Computed values

formula	symmetry	case	functional	remark	result
Si3Ge (P-4m2) with Tl on 2.08% of the Si sites (7.5×10²⁰ cm⁻³)	-	ordered alloy, periodic array of neutral dopants, site beside 2 Si and 2 Ge, at the undoped r2SCAN lattice, site symmetry mm2, no spin-orbit coupling	LAK on r2SCAN geometries	not checked against measurements; another form is close in energy, and other methods may prefer it	free-hole-to-acceptor ratio p/N_A 1
4H-silicon carbide	No. 186	Al-for-Si substitution next to an O interstitial defect, 4H polytype, charge +1, Cs symmetry, atom: the defect's O, with 1 C, 1 Si and 1 Al as neighbours	DFT (r2SCAN)	-	Einstein frequency along the stiffest axis (all other atoms fixed) 894 cm^-1; Einstein wavenumber along the intermediate principal axis (all other atoms fixed) 570 cm^-1; lowest principal Einstein frequency of the atom with the rest of the lattice held fixed 296 cm^-1
amorphous In-Ga mixed oxide with a molar In-to-Ga ratio of 2:1	-	random atom, pristine	LAK ΔSCF on r2SCAN geometries	not checked against measurements; a learned potential made the glass	average O 1s binding energy shift of 64 sites with respect to the O average in the defect-free film 0.03 eV; lowest of 64 site-resolved oxygen 1s binding-energy shifts, with the oxygen mean in the defect-free film taken as zero -0.72 eV; O 1s chemical shift with respect to the average O 1s binding energy in the defect-free film, highest of 64 sites 1.06 eV; site-to-site variation (1σ) in the O 1s core-level shift across 64 sites 0.42 eV; ΔE_B(O 1s) averaged over the 10 sites with a first coordination shell of 2 In and 1 Ga, measured from the mean O value in the film without defects -0.18 eV; ΔE_B(O 1s) averaged over the 10 sites with a first coordination shell of 2 In and 2 Ga, measured from the mean O value in the film without defects 0.50 eV
rhombohedral lithium niobate	No. 161	Zr-for-Nb substitution	hybrid DFT (HSE06)	-	closest zirconium–oxygen distance, charge state +1 1.97 Å; off-centre displacement of the Zr atom at charge +1 0.16 Å
RuAl	Pm-3m	Ti-C pair (Ti on Al's site and interstitial C), CsCl type structure, 108-site supercell, 4.52 Å apart, sharing 1 host neighbour, C beside 2 Al and 4 Ru	PBEsol on rescaled r2SCAN geometries	not checked against measurements	binding energy (positive for attraction) -0.026 eV
BaZrO3 perovskite with 1 W on Zr sites and 1 barium vacancy per 8 f.u.	-	lowest-energy arrangement identified, zero stress, space group R3m	DD-PBE0 on r2SCAN+rVV10 geometries	not checked against measurements	computed VBM–CBM gap 4.1 eV
(100) HfF4 with one additional HfF4 unit	-	reaction Hf(OCH3)* + F* + CH3OH(g) → Hf(OCH3)2* + HF(g) at the added Hf atom (originally bonded to 6 F), lateral cell area of 1.52 nm²	RPBE//r2SCAN+rVV10	not checked against measurements	reaction energy of the ligand's uptake 0.47 eV
a regular As-As bond with added H and OH near the interface of Al2O3 on As-terminated In0.5Ga0.5As(001)	-	1.2 Å into the In0.5Ga0.5As from interface 1, the upper As-terminated (001) face of In0.5Ga0.5As against Al2O3	DFT (r2SCAN)	one site in one model; a lower structure may be missing; includes a wider rearrangement of the stack; not checked against measurements	reaction energy for passivation exchanging atoms with gas-phase H2 and O2, Fermi level at mid-gap of In0.5Ga0.5As, exothermic negative -3.80 eV; passivation reaction energy (negative if exothermic) from H2O (Fermi level at mid-gap of In0.5Ga0.5As) -1.32 eV
a single Ru adatom on one layer of pseudomorphic Ru on Ta(110)	-	-	transition-state theory on PBEsol	not checked against measurements; the adatom is partly embedded, or the surface buckles under it; the clean slab's structure differs between functionals; the added element's arrangement is assumed; the prefactor is assumed, and may be tenfold off	rate constant k_ex(25 °C) per path for exchange with a surface atom 38000 s⁻¹; rate constant k_ex(100 °C) per path for exchange with a surface atom 2.1e+06 s⁻¹; rate constant k_ex(250 °C) per path for exchange with a surface atom 2.3e+08 s⁻¹; rate constant k_ex(400 °C) per path for exchange with a surface atom 3.2e+09 s⁻¹
H3PO4-assisted hydrolysis of the Si–O bond in the SiO2 cluster model SiF3-OSi(OH)2F in aqueous solution	-	3 additional explicit water molecules, 1 M etchant, associative mechanism	LC-ωPBE-D3(BJ)/SMD//B3LYP-D4	this method missed its lab check; rough, as its top isn't a saddle	activation free energy at 25 °C (largest rise from the reactants or any earlier minimum, on or off the pathway) 41.4 kJ/mol; log10 of the Eyring rate constant per bond (s⁻¹) at 25 °C and 1 M etchant 5.5
wurtzite Al0.67Sc0.33N with Ca on 8.33% of the cation sites and Ti on 8.33% of the cation sites	-	stress-free, one quasi-random Al24Sc16Ti4Ca4N48 cell, single domain	DFT (r2SCAN)	the same calculation in r2SCAN+rVV10 missed its lab check; functionals disagree widely	d33,f (clamped film, along c) 16.77 pm/V
clean rutile TiO2(110)	-	ordered monolayer of the amine C6H7N (R-NH2 → RNH2*, R = phenyl), areal density 3.49 nm⁻², 2-molecule supercell	rev-vdW-DF2	not checked against measurements; sensitive to the slab's thickness	grafting energy per molecule from the vapour onto the ungrafted surface (favourable when negative) -1.41 eV; areal reaction energy ΔE/A (uncoated surface and gas as reference, ΔE < 0 favorable) -4.9 eV/nm²
Ga_i in amorphous Ru72B28	-	inserted into the largest voids, then relaxed, average over sites	PBEsol on r2SCAN geometries	the same calculation in r2SCAN missed its lab check; a learned potential made the glass; other atoms move most in some hops; single hops understate the barrier to diffusion	energy barrier of the most facile single hop 1.62 eV
the gas-phase abstraction Rh(EtCp)(cod) + H → Rh(cyclo[C(CHCH3)CHCHCHCH])(cod) + H2	-	cod: 1,5-cyclooctadiene	PBE0-D3(BJ)//ωB97X-D3(BJ)	the same calculation in ωB97M-V missed its lab check on activation energies	H(TS) − H(separated reactants) at 298 K on the doublet (S = 1/2) surface 0.4 kJ/mol
amorphous Ga-Zn mixed oxide with a molar Ga-to-Zn ratio of 1:2	-	Zn atom (bonded to 4 O; 3.42 Å from the defect) at interstitial H (charge -1; as a hydroxyl; nearest metals Zn at 2.4 Å, Zn at 2.5 Å, Ga at 2.6 Å, Zn at 2.7 Å and Ga at 3.2 Å)	DFT (r2SCAN)	not checked against measurements; a learned potential made the glass; the structure isn't a minimum in HSE06; metals trap two of the electrons, and in HSE06 such forms are almost never as stable as charge +1; includes a lasting rearrangement of the glass; without the cell's charged background, about 0.2 eV higher per unit of positive charge; with the core hole its sign may differ	Zn 1s binding energy shift in the initial-state approximation, relative to the Zn mean in the pristine film -0.01 eV; initial-state ΔBE(Zn 1s) vs. the same atom without the defect 0.42 eV
second intermediate in the aqueous cleavage of the Si-Ge bond of Si(OH)3-Ge(SiH3)3 (a cluster model of SiGe) by F⁻	-	3 further explicit waters, etchant at 1 mol/L, associative path; at this point: with the bond broken and a new group on the center	ωB97M-V/SMD//B3LYP-D4	-	net atomic charge of the silicon centre from intrinsic atomic orbitals 1.99 e; charge of the departing Ge atom in the intrinsic atomic orbital basis -0.62 e; Si-F Wiberg bond order (new bond) 0.61
amorphous Ga-Zn mixed oxide with a molar Ga-to-Zn ratio of 5:1	-	O atom (neighbours Ga at 1.80 Å (which has 4 O), Ga at 1.82 Å (5 O), Zn at 2.09 Å (5 O); 3.04 Å from the defect) at an O vacancy (charge +2; the missing O was bonded to 3 Ga; nearest metals Ga at 2.6 Å, Ga at 2.7 Å, Ga at 2.8 Å, Ga at 3.0 Å and Ga at 3.4 Å)	DFT (r2SCAN)	such values missed their lab check; a learned potential made the glass	¹⁷O C_Q 4.93 MHz; asymmetry parameter of the nuclear quadrupole interaction 0.86
shorted PbTiO3-based FeCAP (P4mm phase, (001) orientation) with Fe(001) electrodes	-	film: 17 cation layers, termination: TiO2, electrodes: Fe (bcc) strained to the film, model: abrupt single-domain	r2SCAN+rVV10	not checked against measurements; carriers spilled into the film in r2SCAN+rVV10, so barriers and fields reflect a pinned band edge, not the interface	fraction of the bulk out-of-plane polarization retained at the center of the film 91 %
interstitial F at the Σ3 (112)[1-10] symmetric tilt grain boundary in L12 Al3Sc	-	solute concentration per unit boundary area: 0.61 nm⁻²	DFT (PBEsol)	not checked against measurements	segregation energy relative to the equivalent site in bulk Al3Sc (negative if bound), most stable site -1.03 eV
amorphous SiO2 surface with 1.4 free OH/nm²	-	etch step (*O)3Si(OH) + H2O(g) → (*O)2Si(OH)2 + *OH (H2O breaking the Si-O back bond), reaction site: Si, initial bonds to O: 1.62, 1.63, 1.65 and 1.66 Å, bond broken: 1.66 Å, cell area: 1.45 nm²	RPBE//r2SCAN+rVV10	not checked against measurements; one patch of a glass that a learned potential made; one site of one small amorphous model; the surface is metastable, as it has a lower form	ΔE_ads prior to reaction (< 0 when bound) -0.07 eV; product energy relative to the separated reactants -0.97 eV
HfZrO4	Pc	Rh on Hf's site, polar orthorhombic phase, Hf and Zr in alternate (001) planes, charge +1, spin 1, about C1 symmetry, nucleus: Zr with 7 O at 2.03 to 2.33 Å, 3.4 Å from the atom with the most spin	r2SCAN on HSE06 geometries	-	site spin magnetisation (Voronoi-cell integration) 0.002 electrons
IrO2	P42/mnm	P migration by the interstitial mechanism, in the fastest direction, along [001], under 1 bar of P2, as if the solution stayed dilute and no compound formed	PBEsol + harmonic transition-state theory on rescaled r2SCAN geometries and vibrations	not checked against measurements; one saddle of the network is mostly a move of host atoms, with an assumed prefactor; reaching this path from the most stable site may cost more	common logarithm of the permeability coefficient in atoms per metre per second at 100 °C -20.7; common logarithm of the permeability coefficient in atoms per metre per second at 400 °C -3.7; common logarithm of the permeability coefficient in atoms per metre per second at 800 °C 4.2
reaction Ni(acac)2* → Ni(CH3C(O)CHC(CH2)O)(acac)* + H* on Ni/Si-terminated NiSi(111) precovered with 3.9 CH3 per nm²	-	1.54 nm² cell, acac: acetylacetonate	harmonic transition-state theory on optB88-vdW//rev-vdW-DF2	the same calculation in rev-vdW-DF2 missed its lab check on clean surfaces' barriers; any barrier to entering the layer is left out; may be too fast, as any rise to the separated fragments isn't counted	common logarithm of the reaction probability per surface collision from the gas phase at 300 °C, layer blocking not included -3.3
atomic Cl adsorbed on Si-terminated CoSi2(111) precovered with 5.4 N per nm²	-	1.12 nm² cell	rev-vdW-DF2	this method missed its lab check on clean surfaces; the surface itself rearranges; the layer rearranges into a lower form than its reference; may include a further rebuilding of the surface; the layer is metastable	binding energy to the surface (negative if bound) -3.32 eV; change in E_ads with respect to the pristine surface (positive = less strongly bound) -0.10 eV
H-terminated Ge(001)-(2×1) except at the reaction site	-	reaction H* + Br* → HBr(g) (recombinative desorption) at neighbouring atoms of two dimers in one row (Ge-H and Sn-Br), 2.56 nm² slab cell	rev-vdW-DF2//r2SCAN+rVV10	not checked against measurements	E_rxn to fully separated products 1.90 eV; energy change of reaction up to the adsorbed products 1.89 eV; desorption energy of the volatile product 0.01 eV
the reaction Rh(EtCp)(chd)* + O* → Rh(cyclo[C(CHCH3)CHCHCHCH])(chd)* + OH* on Rh(100)	-	chd: 1,3-cyclohexadiene	harmonic transition-state theory on rev-vdW-DF2	this method missed its lab check on barriers	log10 of the site-normalized forward rate constant in s⁻¹ at unit coverages, 200 °C 4.5; log10 of the site-normalized forward rate constant in s⁻¹ at unit coverages, 300 °C 5.9; log10 of the site-normalized forward rate constant in s⁻¹ at unit coverages, 400 °C 6.9
bare Cu(111)	-	N atom (bonded to 2 C and Sb) of intact adsorbed Sb(NMe2)3, coverage 1.14 per nm²	PBEsol ΔSCF on r2SCAN+rVV10 geometries	not checked against measurements	core-level N 1s binding-energy shift (relative to N bonded to 2 C and Sb in gaseous Sb(NMe2)3, after adding the adsorbate-free surface's work function) -0.89 eV
bare Mo(110)	-	band of the antisymmetric Mo-N stretch of N bonded to two C and two Mo (mixed with the skeletal bend at N bonded to two C and two Mo; one mode per cell) at the reacting site before the step NMe2* + H* → HNMe2 (earlier: HNMe2 dissociates at a bond to H), 1.1 nm² cell	rev-vdW-DF2	not checked against measurements	infrared intensity per cell for polarization perpendicular to the surface 0.0 km/mol
the aqueous equilibrium [Sn(NO3)(H2O)3]⁺ + NO3⁻ ⇌ [Sn(NO3)2(H2O)2] + H2O	-	ligand, in any protonation state: nitrate	ωB97M-V/SMD//B3LYP-D4 with no outer waters	this method missed its lab check; the method's mean absolute error on like measurements is 9.3 log units	log10 of the association constant at 25 °C 1.7; ΔG°_rxn(25 °C) -9.7 kJ/mol
otherwise unpassivated GaN(11-20) surface	-	reaction N2H4(g) + C2H5* → N2H3* + C2H6(g) (exchange with a surface group; the molecule's H atom bonds to the surface group's C atom, and the rest of the molecule stays on the surface) at a surface Ga atom, neighbouring N site occupied by H, cell area 1.14 nm²	ωB97M-V//r2SCAN+rVV10	not checked against measurements	adsorption energy of the reactant before it reacts (negative values mean binding) -2.01 eV; E_rxn (separated products vs. separated reactants) -0.46 eV; reaction energy for the lowest-energy site found, between separated reactants and separated products -1.15 eV; reaction energy excluding product desorption (separated reactants to adsorbed products) -0.89 eV; desorption energy of the volatile product 0.44 eV
wurtzite aluminum nitride	-	B-for-Al substitution next to an O-for-N substitution, defect charge -1, near-Cs geometry, strictly C1	PBEsol at r2SCAN's lattice	-	mean B–N distance (defect B to 3 N neighbours) 1.650 Å; mean O–Al distance (defect O to 3 Al neighbours) 1.826 Å
Si(111), with one F on each top Si atom	-	etch step Cl2(g) → Cl (on a further Si) + Cl (on a further Si), with the surface's Si-Si and Si-Si parted, and Si-F formed (the first reaction of Cl2 near the Si-Si back bond of (*Si)SiF3; once the site has reacted with 2 F2), 1.15 nm² cell	r2SCAN+rVV10	an adsorbed atom starts beneath the surface; so low a frequency is only rough	TS imag. freq. (lower limit) 93 cm^-1